compound & symmetry & system & method & remark & result \\
\hline
Cu2CdSnS2Te2 & Fmm2 & - & DFT-HSE06 & - & theoretical electronic band gap 0.55 eV \\
Sc2CF2 & R-3m & +0.75% (0001) biaxial strain & HISS & - & theoretical minimum direct energy gap 2.864 eV \\
MgBeZnSe3 & P3m1 & - & MACE-MPA-0 (machine-learned potential) & - & isotropic shear modulus μ (Hill approximation) 25.43 GPa; Hill-averaged Young's modulus 66.72 GPa; elastic stiffness constant C11 96.60 GPa; elastic stiffness constant C12 41.91 GPa; elastic stiffness constant C13 33.62 GPa; elastic stiffness constant C33 120.9 GPa \\
Ba2SiO4 & P2_1/m & - & DFT-HSE06 & - & theoretical electronic band gap 5.98 eV \\
Mg2ScIn & P4/mmm & - & DFT-HSE06 & - & atomic volume 22.1 Å^3/atom \\
LaAg2Al2 & I4/mmm & - & AM05 & - & theoretical electronic band gap 0.00 eV \\
Cd2GeS4 & I-4 & - & PET-MAD-S 1.6 (machine-learned potential) & without LO-TO splitting & maximum zone-center phonon frequency (no LO-TO splitting) 375 cm⁻¹ \\
Na2GeN2 & I4/mmm & -0.75% biaxial strain in the (100) plane & PBEsol+SOC & - & theoretical minimum direct energy gap 0.634 eV \\
wolframite-type NiMoO4 & P2/c & uniaxially strained by -1.2% along [100] & r2SCAN+rVV10 & not the ground state & magnetization M 0.33 μB/atom \\
Zr2AuZn & P4/mmm & - & SevenNet-0 (machine-learned potential) & - & formation energy -0.37 eV/atom \\
HfPt2O6 & P-31m & - & TASK & doubtful & harmonic average of the effective mass of holes over crystal directions 2.248 m_0 \\
Mg3Ti3In2 & Amm2 & - & DFT-PBEsol & - & DOS near EF (about ±0.2 eV) 0.762 states/eV per atom \\